Simulation summary

crystal, space group, system, theory, density of states N(E) averaged over approximately EF ± 0.4 eV [states/eV per atom]
SnGeSi, P-3m1, "neutral Ge vacancy, 24-atom cell", r²SCAN, 0.271
Ga2NTa4, Pbam, "neutral Vac_Ga, 28 atoms per supercell", HISS, 0.298
epsilon-CW2, -, -, SOGGA, 0.541
AlAuHfNi, P-3m1, "neutral Vac_Al (next to 6 Ni), 32 atoms per supercell", GGA-PBEsol, 0.492
AgBPdPt, R3m, "neutral Vac_Pt, 28 atoms per supercell", GGA-PBEsol, 0.247
Hf4Co7Ge6, Im-3m, "La substituting for Hf, 1 in 8", r²SCAN+rVV10, 0.454
GeRhY, Pnma, "neutral Ge_Rh, 24 atoms per supercell", GGA-PBEsol, 0.565
GeN3Ti4, P6_3/mmc, -, optB86b-vdW, 0.472